Computed values

According to PBEsol (partly with r2SCAN force constants) + T-matrix and Boltzmann transport, Er on In's site in bixbyite In2O3 (Ia-3) (C2-symmetric In site, neutral, 1e20 defects/cm³) (remark: the same calculation in r2SCAN missed its lab check) has a κ$_L$ (300 K, defect mass perturbation only) of 12.4 W m-1 K-1 and a κ$_L$ (300 K, defect IFC perturbation only) of 12.7 W m-1 K-1.
At the r2SCAN + T-matrix and Boltzmann transport level, a Pt-on-Al substitution ($\mathrm{Pt_{Al}}$) in AlN (neutral, 3 unpaired electrons, 1e20 defects/cm³, averaged over directions) (remark: this method missed its lab check; leaves out scattering by the defect's spin or reorientation) shows a κ$_L$ (300 K, defect mass perturbation only) of 120 W m-1 K-1 and a κ$_L$ (300 K, defect IFC perturbation only) of 184 W m-1 K-1.
According to PBEsol (partly with r2SCAN force constants) + T-matrix and Boltzmann transport, W on Si's site in 3C-SiC (F-43m) (charge +2, no free-carrier scattering) (remark: the same calculation in r2SCAN missed its lab check on dopants that give free carriers; the defect's scattering is probably a little low; from a small supercell, whose images affect the defect strongly) has a 300 K lattice thermal conductivity at a defect density of 1E17 cm-3 of 475 W m-1 K-1, a lattice component of the thermal conductivity at room temperature with 1 × 10¹⁸ defects per cm³ of 435 W m-1 K-1, a κ$_{ph}$ (T = 300 K, n$_{def}$ = 1 × 10¹⁹ cm⁻³) of 323 W m-1 K-1 and a k$_{ph}$ (300 K, defect conc. 1e20 cm⁻³) of 143 W m-1 K-1.
At the PBEsol (partly with r2SCAN force constants) + T-matrix and Boltzmann transport level, an Er-on-Ga substitution ($\mathrm{Er_{Ga}}$) in GaInO$_4$Zn (R3m, no. 160) (ordered model, neutral, 1e20 defects/cm³, averaged over directions) (remark: the same calculation in r2SCAN missed its lab check; the real, disordered material conducts heat much less well) shows a lattice thermal conductivity at room temperature with a boundary scattering length of 20 nm of 4.77 W m-1 K-1, a lattice thermal conductivity at room temperature with a boundary scattering length of 100 nm of 7.93 W m-1 K-1 and a lattice thermal conductivity at room temperature with a boundary scattering length of 1000 nm of 13.2 W m-1 K-1.
At the HSE06 (partly with r2SCAN force constants) + T-matrix and Boltzmann transport level, a Zr-on-In substitution ($\mathrm{Zr_{In}}$) in InP (charge +1, no free-carrier scattering) (remark: the same calculation in r2SCAN missed its lab check on dopants that give free carriers; the defect's scattering is probably a little low) shows a 300 K lattice thermal conductivity at a defect density of 1E17 cm-3 of 71.6 W m-1 K-1, a lattice component of the thermal conductivity at room temperature with 1 × 10¹⁸ defects per cm³ of 70.2 W m-1 K-1, a κ$_{ph}$ (T = 300 K, n$_{def}$ = 1 × 10¹⁹ cm⁻³) of 60.2 W m-1 K-1, a k$_{ph}$ (300 K, defect conc. 1e20 cm⁻³) of 33.2 W m-1 K-1 and a κ$_L$ at room temperature with 1 × 10²¹ defects/cm³ of 13.9 W m-1 K-1.
According to r2SCAN + T-matrix and Boltzmann transport, substitutional Sn ($\mathrm{Sn_{Si}}$) in Si (neutral) (remark: this method missed its lab check) has a 300 K lattice thermal conductivity at a defect density of 1E17 cm-3 of 164 W m-1 K-1, a lattice component of the thermal conductivity at room temperature with 1 × 10¹⁸ defects per cm³ of 158 W m-1 K-1, a κ$_{ph}$ (T = 300 K, n$_{def}$ = 1 × 10¹⁹ cm⁻³) of 133 W m-1 K-1, a k$_{ph}$ (300 K, defect conc. 1e20 cm⁻³) of 75.4 W m-1 K-1 and a κ$_L$ at room temperature with 1 × 10²¹ defects/cm³ of 25.7 W m-1 K-1.
According to HSE06 (partly with r2SCAN force constants) + T-matrix and Boltzmann transport, Si on Ga's site in zinc-blende GaP (F-43m) (charge +1, no free-carrier scattering) (remark: the same calculation in r2SCAN missed its lab check on dopants that give free carriers; the defect's scattering is probably a little low) has a 300 K lattice thermal conductivity at a defect density of 1E17 cm-3 of 114 W m-1 K-1, a lattice component of the thermal conductivity at room temperature with 1 × 10¹⁸ defects per cm³ of 113 W m-1 K-1, a κ$_{ph}$ (T = 300 K, n$_{def}$ = 1 × 10¹⁹ cm⁻³) of 108 W m-1 K-1, a k$_{ph}$ (300 K, defect conc. 1e20 cm⁻³) of 77.4 W m-1 K-1 and a κ$_L$ at room temperature with 1 × 10²¹ defects/cm³ of 32.8 W m-1 K-1.
According to HSE06 (partly with r2SCAN force constants) + T-matrix and Boltzmann transport, a vacancy on O's site in monoclinic HfO2 (P21/c) (fourfold O site, neutral, 1e20 defects/cm³, averaged over directions) (remark: the same calculation in r2SCAN missed its lab check; the host's anharmonic force constants fit less well than usual; a lower structure may have been missed; this charge state may not be the stable one) has a lattice thermal conductivity at room temperature with a boundary scattering length of 20 nm of 5.17 W m-1 K-1, a lattice thermal conductivity at room temperature with a boundary scattering length of 100 nm of 7.98 W m-1 K-1 and a lattice thermal conductivity at room temperature with a boundary scattering length of 1000 nm of 11.0 W m-1 K-1.
At the PBEsol (partly with r2SCAN force constants) + T-matrix and Boltzmann transport level, a Zn-on-Ga substitution ($\mathrm{Zn_{Ga}}$) in AsGa (charge -1, no free-carrier scattering, 1e20 defects/cm³) (remark: the same calculation in r2SCAN missed its lab check on dopants that give free carriers; the defect's scattering is probably a little low; the change in the bonds probably reaches beyond the atoms calculated) shows a lattice thermal conductivity at room temperature with a boundary scattering length of 20 nm of 5.82 W m-1 K-1, a lattice thermal conductivity at room temperature with a boundary scattering length of 100 nm of 12.6 W m-1 K-1 and a lattice thermal conductivity at room temperature with a boundary scattering length of 1000 nm of 23.7 W m-1 K-1.
At the r2SCAN + T-matrix and Boltzmann transport level, As on N's site in beta-Si3N4 (P63/m) (6h N site, charge +2, As relaxed off the site, like an interstitial beside a vacancy, no free-carrier scattering, averaged over directions) (remark: this method missed its lab check on dopants that give free carriers; the defect's scattering is probably a little low; rough, as it's largely extrapolated to long waves; this method makes the pure crystal's conductivity far too high) shows a κ$_L$ at room temperature with 1 × 10²¹ defects/cm³ of 18.0 W m-1 K-1.
At the PBEsol (partly with r2SCAN force constants) + T-matrix and Boltzmann transport level, a Cl-on-O substitution ($\mathrm{Cl_{O}}$) in wurtzite BeO (P6$_3$mc, no. 186) (charge +1, no free-carrier scattering, 1e20 defects/cm³, averaged over directions) (remark: the same calculation in r2SCAN missed its lab check on dopants that give free carriers; the defect's scattering is probably a little low) shows a lattice thermal conductivity at room temperature with a boundary scattering length of 20 nm of 44.5 W m-1 K-1, a lattice thermal conductivity at room temperature with a boundary scattering length of 100 nm of 96.5 W m-1 K-1 and a lattice thermal conductivity at room temperature with a boundary scattering length of 1000 nm of 157 W m-1 K-1.
At the PBEsol (partly with r2SCAN force constants) + T-matrix and Boltzmann transport level, a Ta-on-Ga substitution ($\mathrm{Ta_{Ga}}$) in α-Ga$_2$O$_3$ (charge +2, no free-carrier scattering, 1e20 defects/cm³) (remark: the same calculation in r2SCAN missed its lab check on dopants that give free carriers; the defect's scattering is probably a little low) shows a κ$_L$ (⊥ c, 300 K) of 12.1 W m-1 K-1 and a lattice thermal conductivity along the c axis at room temperature of 12.7 W m-1 K-1.
According to HSE06 (partly with r2SCAN force constants) + T-matrix and Boltzmann transport, Si in an interstitial position ($\mathrm{Si_{i}}$) in cubic AsB (charge +2, no free-carrier scattering, 1e20 defects/cm³) (remark: the same calculation in r2SCAN missed its lab check on dopants that give free carriers; from a small supercell, whose images affect the defect strongly) has a κ$_{lat}$ at room temperature with defect-induced IFC changes alone (defect mass set to zero) of 151 W m-1 K-1.
According to HSE06 (partly with r2SCAN force constants) + T-matrix and Boltzmann transport, a Nb-on-Ga substitution ($\mathrm{Nb_{Ga}}$) in GaN (charge +2, no free-carrier scattering, 1e20 defects/cm³, averaged over directions) (remark: the same calculation in r2SCAN missed its lab check on dopants that give free carriers; the defect's scattering is probably a little low; from a small supercell, whose images affect the defect strongly) has a lattice thermal conductivity at room temperature with a boundary scattering length of 20 nm of 17.5 W m-1 K-1, a lattice thermal conductivity at room temperature with a boundary scattering length of 100 nm of 41.6 W m-1 K-1 and a lattice thermal conductivity at room temperature with a boundary scattering length of 1000 nm of 86.4 W m-1 K-1.
At the PBEsol (partly with r2SCAN force constants) + T-matrix and Boltzmann transport level, a S-on-As substitution ($\mathrm{S_{As}}$) in AsIn (charge +1, no free-carrier scattering, 1e20 defects/cm³) (remark: the same calculation in r2SCAN missed its lab check on dopants that give free carriers; the host's gap nearly or wholly closes in this functional) shows a κ$_L$ (300 K, defect mass perturbation only) of 19.5 W m-1 K-1.
According to r2SCAN + T-matrix and Boltzmann transport, an Al-on-Zn substitution ($\mathrm{Al_{Zn}}$) in OZn (charge +1, no free-carrier scattering, 1e20 defects/cm³, averaged over directions) (remark: this method missed its lab check on dopants that give free carriers) has a κ$_L$ (300 K, defect mass perturbation only) of 44.4 W m-1 K-1.
At the r2SCAN + T-matrix and Boltzmann transport level, a Mg-on-In substitution ($\mathrm{Mg_{In}}$) in InN (charge -1, no free-carrier scattering, 1e20 defects/cm³, averaged over directions) (remark: this method missed its lab check on dopants that give free carriers; the defect's scattering is probably a little low) shows a κ$_L$ (300 K, defect IFC perturbation only) of 97.0 W m-1 K-1.
According to r2SCAN + T-matrix and Boltzmann transport, Li on Sn's site in rutile SnO2 (P42/mnm) (charge -3, no free-carrier scattering, 1e20 defects/cm³, averaged over directions) (remark: this method missed its lab check on dopants that give free carriers; the defect's scattering is probably a little low) has a lattice thermal conductivity at room temperature with a boundary scattering length of 20 nm of 9.11 W m-1 K-1, a lattice thermal conductivity at room temperature with a boundary scattering length of 100 nm of 15.3 W m-1 K-1 and a lattice thermal conductivity at room temperature with a boundary scattering length of 1000 nm of 23.2 W m-1 K-1.
According to HSE06 (partly with r2SCAN force constants) + T-matrix and Boltzmann transport, interstitial Mg in C (Fd-3m) (neutral) (remark: the same calculation in r2SCAN missed its lab check; from a small supercell, whose images affect the defect strongly) has a 300 K lattice thermal conductivity at a defect density of 1E17 cm-3 of 2590 W m-1 K-1, a lattice component of the thermal conductivity at room temperature with 1 × 10¹⁸ defects per cm³ of 2380 W m-1 K-1, a κ$_{ph}$ (T = 300 K, n$_{def}$ = 1 × 10¹⁹ cm⁻³) of 1490 W m-1 K-1 and a k$_{ph}$ (300 K, defect conc. 1e20 cm⁻³) of 580 W m-1 K-1.
At the HSE06 (partly with r2SCAN force constants) + T-matrix and Boltzmann transport level, a Cu-on-Al substitution ($\mathrm{Cu_{Al}}$) in alpha-Al$_2$O$_3$ (R-3c, no. 167) (charge -2, Cu relaxed off the site, no free-carrier scattering, 1e20 defects/cm³, averaged over directions) (remark: the same calculation in r2SCAN missed its lab check on dopants that give free carriers; may not be converged in the phonon mesh) shows a κ$_L$ (300 K, defect mass perturbation only) of 33.5 W m-1 K-1.
According to r2SCAN + T-matrix and Boltzmann transport, a Zn-on-Al substitution ($\mathrm{Zn_{Al}}$) in AlAs (charge -1, no free-carrier scattering, 1e20 defects/cm³) (remark: this method missed its lab check on dopants that give free carriers; the defect's scattering is probably a little low) has a κ$_L$ (300 K, defect IFC perturbation only) of 75.8 W m-1 K-1.
At the PBEsol (partly with r2SCAN force constants) + T-matrix and Boltzmann transport level, a Sb-on-B substitution ($\mathrm{Sb_{B}}$) in zinc-blende BP (F-43m, no. 216) (neutral) (remark: the same calculation in r2SCAN missed its lab check; rough, as it's largely extrapolated to long waves; rough, as its electronic state depends on the k-points) shows a κ$_L$ at room temperature with 1 × 10²¹ defects/cm³ of 31.5 W m-1 K-1.
According to r2SCAN + T-matrix and Boltzmann transport, a vacancy on Al's site in zinc-blende AlP (F-43m) (charge -3, no free-carrier scattering, 1e20 defects/cm³) (remark: this method missed its lab check on dopants that give free carriers; the defect's scattering is probably a little low; the change in the bonds probably reaches beyond the atoms calculated; a lower structure may have been missed; this charge state may not be the stable one) has a lattice thermal conductivity at room temperature with a boundary scattering length of 20 nm of 9.78 W m-1 K-1, a lattice thermal conductivity at room temperature with a boundary scattering length of 100 nm of 17.9 W m-1 K-1 and a lattice thermal conductivity at room temperature with a boundary scattering length of 1000 nm of 29.5 W m-1 K-1.
At the r2SCAN + T-matrix and Boltzmann transport level, a N-on-O substitution ($\mathrm{N_{O}}$) in MgO (charge -1, no free-carrier scattering, 1e20 defects/cm³) (remark: this method missed its lab check on dopants that give free carriers) shows a κ$_L$ (300 K, defect mass perturbation only) of 53.7 W m-1 K-1.
At the PBEsol (partly with r2SCAN force constants) + T-matrix and Boltzmann transport level, an Al-on-Zr substitution ($\mathrm{Al_{Zr}}$) in monoclinic O$_2$Zr (charge -1, no free-carrier scattering, 1e20 defects/cm³, averaged over directions) (remark: the same calculation in r2SCAN missed its lab check on dopants that give free carriers; the defect's scattering is probably a little low; the host's anharmonic force constants fit less well than usual) shows a lattice thermal conductivity at room temperature with a boundary scattering length of 20 nm of 4.66 W m-1 K-1, a lattice thermal conductivity at room temperature with a boundary scattering length of 100 nm of 6.71 W m-1 K-1 and a lattice thermal conductivity at room temperature with a boundary scattering length of 1000 nm of 8.76 W m-1 K-1.
According to HSE06 (partly with r2SCAN force constants) + T-matrix and Boltzmann transport, Al in an interstitial position ($\mathrm{Al_{i}}$) in zinc-blende Ge$_{0.5}$Si$_{0.5}$ (ordered model, charge +1, no free-carrier scattering, 1e20 defects/cm³) (remark: the same calculation in r2SCAN missed its lab check on dopants that give free carriers; from a small supercell, whose images affect the defect strongly; the real, disordered material conducts heat much less well) has a κ$_{lat}$ at room temperature with defect-induced IFC changes alone (defect mass set to zero) of 83.8 W m-1 K-1.
At the HSE06 (partly with r2SCAN force constants) + T-matrix and Boltzmann transport level, Na on B's site in BN (F-43m) (charge -2, no free-carrier scattering, 1e20 defects/cm³) (remark: the same calculation in r2SCAN missed its lab check on dopants that give free carriers) shows a κ$_L$ (300 K, defect mass perturbation only) of 667 W m-1 K-1.